DFT results

Calculations on ZrCl4 adsorbed on amorphous InGaZnO4 with 6.9 OH per nm² (coverage 0.86 per nm², intact) with r2SCAN+rVV10 (remark: one small patch, and a learned potential made the glass; the surface is metastable, as it has a lower form; a bond of the surface opens) yield a shortest bond from adsorbate Zr to surface O of 2.00 angstrom, a min. d(H···Cl), H-bond with surface O-H as the donor of 2.02 angstrom and a largest Zr-Cl bond length change upon adsorption of 0.264 angstrom.

Calculations on auricupride (AuCu₃) ((001) top surface, current along [100], single crystal with fully diffuse surfaces) with r2SCAN + a Boltzmann size-effect model (remark: not checked against measurements; its bulk resistivity comes from a calculation that missed its lab check) yield a resistivity of a 5 nm wide square wire at 295 K of 20.0 μΩ-cm, a resistivity of a 10 nm wide square wire at 295 K of 11.6 μΩ-cm and a resistivity of a 20 nm wide square wire at 295 K of 7.31 μΩ-cm.

With r2SCAN+rVV10, we obtain for bismuth cluster (n = 3) on a monolayer MoS₂ support (lowest form found, unreacted with the surface) (remark: this method missed its lab check) a binding energy per atom relative to isolated adatoms (positive = bound) of 1.37 eV, a dissociation energy for loss of one atom as an isolated adatom of 2.08 eV and an average binding energy per atom of the supported cluster, free-atom reference (positive = bound) of 1.69 eV.

Calculations on interstitial boron (Bᵢ) diffusion in orthorhombic TiSi (titanium silicide) (Pnma) (in the fastest direction, along [010], under 1 bar each of B2H6 and H2, as if the solution stayed dilute and no compound formed) with r2SCAN+rVV10 + harmonic transition-state theory on rescaled r2SCAN geometries and vibrations (remark: not checked against measurements) yield a log10 permeability in atoms/(m·s) at 100 °C of -13.4 and a log10 permeability in atoms/(m·s) at 400 °C of 4.7.

With DD-PBE0, we obtain for N occupying the oxygen site in amorphous 2:2:1 In-Ga-Zn oxide (at an O site originally bonded to Ga at 1.93 Å, In at 2.09 Å, Zn at 2.15 Å, In at 2.15 Å, Fermi level at the conduction band minimum, against ½N2 and ½O2) (remark: a learned potential made the glass; not checked against measurements, and a related check on crystals missed; one site in one model) a defect formation energy E^f[X^q] for q = +1 of 6.20 eV and a defect formation energy E^f[X^q] for q = -1 of 3.79 eV.

With HISS, we obtain for a Hᵢ-C(Si) pair in beta-Si₃N₄ (net spin 1 μB at charge 0 and 0 μB at charge -1, in a metastable form at charge -1) (remark: one charge is never the lowest (negative U); it has rearranged away from the named sites; such values missed their lab check) a photoluminescence linewidth at 0 K for recombination of a conduction-band electron with the defect in charge state 0 of 0.56 eV and a spectral width of the emission at T = 0 K (h⁺ capture, initial q = -1) of 0.92 eV.

Calculations on the gas-phase dissociation GeF(dmamp) → GeF + dmamp (dmamp: 1-dimethylamino-2-methyl-2-propoxo) with PBE0-D3(BJ)//ωB97X-D3(BJ) (remark: not checked against measurements) yield a bond strength (BDE, 0 K) of 4.51 eV.

Calculations on Al on Si's site in PtSi (Pnma) with LAK + defect scattering theory (remark: not checked against measurements; the crystal distorts easily, so it may depend on the cell) yield an isotropic average of the dilute-limit defect resistivity per at.% of 2.58 μΩ cm per at.%.

With r2SCAN + Boltzmann transport with a constant relaxation time, we obtain for tetragonal SrRh₂Ge₂ (strontium rhodium germanide) (I4/mmm) (r2SCAN structure) (remark: this method missed its lab check on Hall coefficients for a constant mean free path; the mean Hall coefficient's sign depends on the scattering that is assumed) a normal Hall coefficient at 295 K (low field along a, negative for n-type conduction) of 4.82 ×10⁻¹⁰ m³/C, a low-field ordinary Hall coefficient RH at 295 K for B ∥ c of -4.32 ×10⁻¹⁰ m³/C and a low-field ordinary Hall constant at 295 K, averaged over field directions (positive if hole-like) of 1.77 ×10⁻¹⁰ m³/C.

Calculations on SiGe (F-43m) with Bi on 0.926% of the Ge sites (2.2×10²⁰ cm⁻³) (ordered alloy, periodic array of neutral dopants, at the undoped r2SCAN lattice, no spin-orbit coupling) with TASK on r2SCAN geometries (remark: not checked against measurements) yield a doping-induced valence band edge shift (aligned at the host cores) of -0.010 eV, a remaining spectral weight at the top of the valence band of 100 %, a Bi character at the top of the valence band of 0.6 %, a shift of the conduction band minimum on doping, referenced to the host atomic cores of -0.043 eV, a spectral weight PKm(k) of the conduction band edge state of 95 % and a fraction of the conduction band edge state on bismuth of 2.7 %.

Calculations on vacancy-mediated lithium diffusion in cubic Cu (Fm-3m) (on Cu's site, paired with a vacancy of Cu) with PBEsol on r2SCAN geometries (remark: not checked against measurements) yield a migration barrier in all three dimensions of 0.79 eV, a highest saddle-point energy for solute jumps, relative to the most stable solute–vacancy pair of 0.32 eV and a vacancy–solute binding energy, positive for attraction of 0.04 eV.

With a collision-limit estimate on ωB97M-V//PBE0-D3(BJ), we obtain for the gas-phase reaction HfF4(NH3) → HfF4 + NH3 (remark: not checked against measurements) an upper-limit estimate of log10(k∞ / s⁻¹) at T = 200 °C of 5.7, an upper-limit estimate of log10(k∞ / s⁻¹) at T = 300 °C of 7.6 and an upper-limit estimate of log10(k∞ / s⁻¹) at T = 400 °C of 8.9.

Calculations on the etch step (*O)(*Si)(*SiH)SiF + HF(g) + H2O(g) → (*O)(*Si)SiF2 + *SiH2 + H2O(g) (HF breaking the Si-Si dimer bond, with H2O as the proton's relay; O inserted in one of its back bonds) on Si(100)-(2×1), with one H on each dimer atom (1.18 nm² cell) with r2SCAN+rVV10 yield a zero-point energy correction to the activation barrier, relative to the adsorbed state of -0.02 eV, a change in zero-point energy from the separated reactants to the transition state of 0.16 eV, a zero-point energy correction to the co-adsorption energy of the reactant pair before reaction of 0.18 eV and a zero-point vibrational energy correction to the overall reaction energy, separated reactants to separated products of 0.04 eV.

Calculations on HfCp2Cl2 adsorbed on bare monoclinic WO3(001) (coverage 0.92 per nm², intact) with r2SCAN+rVV10 (remark: not checked against measurements; at best metastable, as a reacted form is lower in r2SCAN+rVV10) yield an energy of adsorption, negative when adsorption is favorable of -1.14 eV.

Calculations on the gas-phase dissociative ionization e⁻ + GeClI → GeI⁺ + Cl + 2 e⁻ with CCSD(T)//ωB97X-D3(BJ) (remark: not checked against measurements) yield a thermodynamic threshold energy at 0 K of 11.07 eV.

Calculations on C₂H₅(a) → CH₃(a) + CH₂(a) on the cobalt (0001) surface with rev-vdW-DF2 yield a r‡(C–C), breaking bond of 2.05 angstrom, an imaginary frequency of the transition state (magnitude, rigid slab) of 464 1/cm, a net atomic Bader charges summed over the adsorbate in the transition state of -0.47 e and a change in forward activation energy on including zero-point energy of -0.10 eV.

Calculations on wurtzite Al₀.₇₅Sc₀.₂₅N containing 2.08 at.% lutetium relative to total cations (stress-free, one quasi-random Al35Sc12LuN48 cell) with r2SCAN (remark: not checked against measurements) yield an a-axis length of 3.234 angstrom and a c-axis lattice constant of 5.026 angstrom.

Calculations on P42/nmc tetragonal ZrO₂, Sr on 3.12% of cation sites, compensating O vacancies on 1.56% of O sites (clamped to the polar phase's (001) plane at -3% biaxial strain, in its own lowest orientation, one quasi-random Zr31SrO63 cell) with LDA (remark: the same calculation in r2SCAN+rVV10 missed its lab check) yield a tr(ε^S)/3 (static, relative) of 34.4, a static εzz at fixed strain (z along both the film normal and the fourfold axis) of 21.5, a minimum principal static dielectric constant (clamped, constant strain) of 21.4, a middle eigenvalue of the static dielectric tensor at fixed strain of 37.5 and a largest principal low-frequency dielectric constant, clamped (fixed strain) of 44.4.

With r2SCAN, we obtain for interstitial H in HfO2 (Pca21) (net spin 1 μB at charge 0 and 0 μB at charge -1, in a metastable form at charge 0) (remark: one charge is never the lowest (negative U); this method missed its lab check) a (0/−1) acceptor level above the valence band of 1.87 eV and a (0/−1) acceptor level below the conduction band of 3.07 eV.

With r2SCAN+rVV10, we obtain for one He atom on free-standing monolayer 1H-WS2 with two S vacancies, one in each face and as close as they can be (remark: r2SCAN+rVV10 missed its lab check on the few such cases measured; bonds of the sheet break open) a permeation transition-state energy relative to the gas phase of 4.72 eV and an activation energy for permeation from the physisorbed state of 4.74 eV.

Calculations on Au substitutional at the Se site of freestanding single-layer 1T-PtSe₂ with rev-vdW-DF2 (remark: depends on the cell's size; not checked against measurements) yield a formation energy when neutral (from fcc Au and solid Se) of 1.96 eV.

Calculations on the aqueous cleavage of the Ti-O bond of Ti(OH)3-OTi(OH)3 (a cluster model of TiO2) by NH2OH (by its O) (3 further explicit waters, etchant at 1 mol/L, direct path with no adduct) with ωB97M-V/C-PCM//B3LYP-D4 (remark: this method missed its lab check; rough, as its top isn't a saddle; a lower path may exist; the metal has fewer neighbors than in many solids, so may react far more easily than its film; the metal may hold too few waters; ωB97M-V's barriers on metals are below measured ones; forms with a further bridge, which can be much lower, were left out) yield an effective activation Gibbs energy at 25 °C (maximum rise above the lowest preceding minimum, reactants and off-path minima included) of 48.0 kJ mol⁻¹ and a log10 of the per-bond transition state theory rate in s⁻¹ at 25 °C in 1 M etchant of 4.4.

With r2SCAN + Boltzmann transport with electron-phonon scattering, we obtain for Nb3B4 (Immm) (axes a < b < c) (remark: this method missed its lab check) an a-axis phonon-limited resistivity at 295 K of 7.85 μΩ-cm, a phonon-limited electrical resistivity along b at 295 K of 10.3 μΩ-cm, a ρc(295 K), phonon-limited of 11.3 μΩ-cm, a phonon-limited electrical resistivity at 295 K from the direction-averaged conductivity of 9.59 μΩ-cm and an electron mean free path at 295 K, ρλ/ρph of 10.9 nm.

Calculations on gas-phase OH⁺ formation via e⁻ + Y(OH)₃ → Y(OH)₂ + OH⁺ + 2e⁻ with ωB97M-V//ωB97X-D3(BJ) (remark: not checked against measurements) yield a thermodynamic threshold energy at 0 K of 18.33 eV.

Calculations on carbon displaced off-center from the nickel lattice site in cubic NiSi₂ (nickel silicide) (Fm-3m) with r2SCAN (remark: not checked against measurements; the real crystal may never be dilute in its defects) yield a relative formation energy of C (most stable site = 0) under extreme Ni-rich conditions, at which a native defect forms at no energy cost of 0.00 eV, a relative formation energy of C (most stable site = 0) under extreme Si-rich conditions, at which a native defect forms at no energy cost of 0.00 eV and an E_f − E_f,min for C sites at mid-range chemical potentials of 0.00 eV.

Calculations on interstitial N in 3C-SiC (F-43m) (in its lowest form at each charge) with HSE06 (remark: the spin is unsure; not checked against measurements) yield a lowest of the three principal elastic dipole components, charge +1, Fermi level pinned to the VBM (positive = lattice dilation) of 5.9 eV, a P2 (principal elastic dipole components ordered P1 ≤ P2 ≤ P3, positive = expansive), q = +1, EF = E_VBM of 14.2 eV and a P1 in the +1 charge state for EF = Ev (elastic dipole principal values ordered P1 ≥ P2 ≥ P3, positive for dilatation of the crystal) of 24.9 eV.

With r2SCAN + harmonic transition-state theory, we obtain for a dangling bond of O3≡Si• type near the SiO₂/Si₀.₇₅Ge₀.₂₅(001) interface (Si₀.₇₅Ge₀.₂₅ strained to Si) (3.6 Å into the amorphous SiO2 from interface 2, total charge 0, reaction: Si-F + H2O → Si-OH + HF) (remark: one path at one site in one model; the products have a lower arrangement; only H's modes are counted; no tunnelling; not checked against measurements) a factor by which the reverse reaction is faster with hydrogen than with deuterium at 125 °C of 3.0 and a factor by which the reverse reaction is faster with hydrogen than with deuterium at 400 °C of 2.1.

With r2SCAN, we obtain for Si substituting for Mo at the coincidence interface of tetragonal MoSi2(110) with N-terminated wurtzite AlN(000-1) (substituting on the most open Mo site, one antisite atom per 0.71 nm², matched at 4:9 surface cells, rotated by 0.1°, AlN strained by -2.8% and -3.1%) (remark: not checked against measurements; an idealized interface, with no sites tried inside the AlN) an energy of the segregated solute minus that of the solute on a substitutional site in bulk MoSi₂ of -3.24 eV.

Calculations on [Au(H₂O)₂]⁺(aq) + NO₃⁻(aq) ⇌ [Au(NO₃)(H₂O)](aq) + H₂O (ligand, in any protonation state: nitrate) with ωB97M-V/SMD//B3LYP-D4 with 12 explicit outer waters plus a DLPNO-CCSD(T) correction found without them (remark: the same calculation in ωB97M-V/SMD missed its lab check; the method's mean absolute error on like measurements is 2.3 log units) yield a common logarithm of the equilibrium binding constant at 25 °C of 1.6.

With RPBE + defect scattering theory, we obtain for a Fe(Nb) center in cubic Nb (Im-3m) (remark: it's magnetic in only some functionals) a residual resistivity per atomic percent in the dilute limit of 1.92 μΩ cm per at.%.

With CCSD(T)//ωB97X-D3(BJ), we obtain for the gas-phase dissociative electron attachment e⁻ + Si(OH)3(OMe) → Si(OH)2(OMe) + OH⁻ (remark: not checked against measurements) a thermodynamic threshold energy at 0 K of 4.15 eV.

Calculations on an O atom (bonded to 3 In and 1 Zn; 2.57 Å from the defect) at an O vacancy holding one H (charge +1; as H on metal; the missing O was bonded to 3 In and 1 Zn; nearest metals Zn at 1.6 Å, In at 2.1 Å, In at 2.6 Å, Zn at 3.0 Å and In at 3.0 Å) in amorphous phase of In-Ga-Zn-O with 5:1:3 cation stoichiometry with HSE06 on r2SCAN geometries (remark: such values missed their lab check; a learned potential made the glass) yield a ¹⁷O quadrupole coupling constant (C_Q) of 2.54 MHz.